DFT results

With SG4, we obtain for Pt5Al7 (Amm2, no. 38) a density of states within about 0.4 eV of the Fermi level of 0.335 states/eV per atom.

With r²SCAN, we obtain for Sn3Pb3C4Ge2 (Pmm2) a density of states within about 0.4 eV of the Fermi level of 0.140 states/eV per atom.